Computed values

Ag2B2S3Se (P1), 42% unlike-species pairs, P1 ordering / PBEsol / E_rel (reference: C2 ordering, 46% unlike pairs) 2.045 meV/atom